Simulation summary

the TbIrSi(201) surface (#62) was studied in r²SCAN, where its workfunction equals 3.56 eV.
Al3S4Cl (#5) was studied in HSE, where its calculated energy gap equals 3.98 eV.
Within r²SCAN, BeGeAsP (#9) is found to have a magnetic moment per atom of 0.00 μB/atom.
Y13HfGe7Se7 (C2) was studied in HSE, where its enthalpy of formation equals -1.55 eV/atom.
NaHfW3Si8N16 (#187) was studied in r²SCAN, where its mean atomic volume equals 11.5 Å³/atom.
Mn5CdSb3 (#129) was studied in r²SCAN, where its shear modulus G equals 29 GPa and its E equals 76 GPa.
Within r²SCAN, a dilute O solute in WMo3C2 (Pc) is found to have a heat of solution of oxygen on the carbon sublattice of -1.06 eV, a solution energy of O on the C site at saturation of 2.11 eV and a ΔV per O-for-C substitution of 0.4 Å3.
Within HSE, thorium germanate (#14) is found to have a calculated energy gap of 6.04 eV.